{"compound": "Sn2As2Se5", "space_group": "P-3m1, No. 164", "system": "ordering with P-3m1 symmetry, 14% of pairs unlike", "method": "r2SCAN+rVV10", "volume [Å³ per atom]": 25}
{"compound": "Ga5Ni2Sr", "space_group": "Immm, No. 71", "method": "PET-OMat-S (machine-learned potential)", "volume [Å³ per atom]": 18}
{"compound": "NbRu5Ge4", "space_group": "P4/mmm", "method": "r²SCAN", "volume [Å³ per atom]": 14}
{"compound": "NiMg2SrF8", "space_group": "P2/m, No. 10", "system": "magnetic ordering: UUD", "method": "M05", "net magnetic moment [μB per atom]": 0.1}
{"compound": "Al2PbO4", "space_group": "P2_1/m, No. 11", "method": "HSEsol", "calculated band gap [eV]": 3.8}
{"compound": "PdNi5Ge3", "space_group": "Amm2, No. 38", "method": "r²SCAN", "remark": "doubtful: it relaxed to a cell whose proportions differ from the given one's by over 8%", "density of states within about 0.2 eV of the Fermi level [states/eV per atom]": 0.282}
{"compound": "Ga2MoSbO8", "space_group": "Cmmm, No. 65", "method": "r²SCAN", "remark": "not the ground state", "density [g/cm³]": 6.274, "mean distance to the nearest neighbour [Å]": 1.957, "lattice constant a [Å]": 6.385, "lattice constant b [Å]": 6.516, "lattice constant c [Å]": 6.172, "mean distance from the Ga site to its 6 nearest neighbours [Å]": 1.990}
{"compound": "La2NiCu", "space_group": "Fm-3m", "method": "HSE06", "remark": "doubtful: it includes the strain energy of another functional's geometry", "energy relative to the P21/m structure [meV/atom]": 58.23}